Simulation summary

Crystal & Symmetry & Case & Functional & Result \\
\hline
manganese tungstate & F$\bar{4}$3m & double counting: following, kelvin: 600 & PBEsol+DMFT at 600 K & magnetic-ion contribution to the states at the poorer edge of the DMFT gap (0 if there is no gap or a wide band sets it) 2 %; average long-lived magnetic moment of the Mn atoms from DMFT 4.8 μ_B \\
KNiFeF6 & Pmmm & double counting: following, kelvin: 600 & PBEsol+DMFT at 600 K & magnetic-ion contribution to the states at the poorer edge of the DMFT gap (0 if there is no gap or a wide band sets it) 29 % \\